RaF2 (space group Fm-3m) / Boltzmann equation in r²SCAN / off-diagonal share of the lattice thermal conductivity at room temperature from r2SCAN Boltzmann transport: 1.06 % / anisotropy factor κ_lat(max)/κ_lat(min) at room temperature from the BTE with the r2SCAN meta-GGA: 1.00 / smallest principal value of the lattice thermal conductivity tensor at room temperature from the Boltzmann transport equation with r²SCAN: 8.64 W/m-K / mean relative phonon linewidth at room temperature (BTE, r2SCAN): 2.44 % / Tr(κL)/3 (r2SCAN, T = 300 K): 8.6 W/m-K